First-principles data

Task: estimate the PBE result for Pb2HfTiO6 [P4mm].
Answer: lattice parameter a 5.678 Å and lattice constant c 4.353 Å